Crystal, System, Functional, Remark, Shortest N(adsorbate)-Ge(surface) bond length [Å], Largest adsorption-induced change in N-H bond length [Å]
NH₂ on Ge(110) terminated by one H atom per surface Ge atom, "coverage 0.74 per nm², intact", r²SCAN+rVV10, "at best metastable, as a reacted form is lower in r2SCAN+rVV10; a bond of the surface opens", 1.86, -0.013